Computed values

CuAu-type InGaAs2, S–vacancy defect pair (S_As–v_Ga), long-range-ordered alloy by r2SCAN -> lowest obtained energy ΔE_min at 4.84 Å defect spacing and charge -2, measured from the closest-pair configuration 0.61 eV, lowest obtained energy ΔE_min at 5.01 Å defect spacing and charge -2, measured from the closest-pair configuration 0.66 eV
2H-MoS2 [P63/mmc], F–vacancy defect pair (F_S–v_S) by r2SCAN (remark: F_S–v_S(+1) has its parts in two layers) -> lowest obtained energy ΔE_min at 4.44 Å defect spacing and charge +1, measured from the closest-pair configuration 0.08 eV, lowest obtained energy ΔE_min at 4.77 Å defect spacing and charge +1, measured from the closest-pair configuration 0.02 eV
3C-SiC [F-43m], N on C's site next to N on C's site by r2SCAN -> lowest obtained energy ΔE_min at 4.36 Å defect spacing and charge +2, measured from the closest-pair configuration -0.18 eV
C-type Y2O3, Al–N defect pair (Al_Y–N_O) by r2SCAN -> lowest obtained energy ΔE_min at 4.97 Å defect spacing and charge -1, measured from the closest-pair configuration 0.19 eV, lowest obtained energy ΔE_min at 5.23 Å defect spacing and charge -1, measured from the closest-pair configuration 0.30 eV